Computed values

We ran DFT (r2SCAN) on a Ga atom (neighbours O at 1.85, 1.87, 1.91 and 2.20 Å; nearest metal Ga at 2.82 Å; 4.17 Å from the defect) at an O vacancy holding one H (charge 0; as H on metal; the missing O was bonded to 2 Ga and 1 Zn; nearest metals Ga at 1.6 Å, Zn at 1.8 Å, Ga at 3.0 Å, Zn at 3.3 Å and Ga at 3.4 Å) in amorphous Ga-Zn oxide (Ga:Zn = 2:1) (remark: not checked against measurements; a learned potential made the glass; this method's Ga and In couplings were 30 to 70% too small in two measured radicals; the isotropic part lacks core polarization; this form is never the stable one in HSE06) and found that its isotropic hyperfine parameter for ⁶⁹Ga is 820 MHz, its gallium-69 principal hyperfine value of least magnitude is 782 MHz, its principal ⁶⁹Ga HFCC (middle in magnitude) is 784 MHz and its largest-magnitude principal value of the ⁶⁹Ga hyperfine tensor is 893 MHz.

When a Ga atom (neighbours O at 1.81, 1.82, 1.86 and 1.88 Å; nearest metal Zn at 2.87 Å; 4.73 Å from the defect) at an O vacancy holding one H (charge 0; as H on metal; the missing O was bonded to 1 Ga and 2 Zn; nearest metals Ga at 1.8 Å, Zn at 1.9 Å, Zn at 1.9 Å, Zn at 3.2 Å and Zn at 3.3 Å) in gallium zinc oxide (amorphous, 1 Ga per 5 Zn) is calculated with HSE06 on r²SCAN geometries (remark: not checked against measurements; a learned potential made the glass; it may ionize in a larger cell; this method's Ga and In couplings were 30 to 70% too small in two measured radicals; the isotropic part lacks core polarization; this form is never the stable one in HSE06), the isotropic hyperfine parameter for ⁶⁹Ga is 40.3 MHz, the gallium-69 principal hyperfine value of least magnitude is 38.5 MHz, the principal ⁶⁹Ga HFCC (middle in magnitude) is 39.0 MHz and the largest-magnitude principal value of the ⁶⁹Ga hyperfine tensor is 43.3 MHz.